formula & space group & theory & bulk modulus K [GPa] \\
\hline
TiCr2NbO8 & Cmmm & PET-OMat-S (machine-learned potential) & 201 \\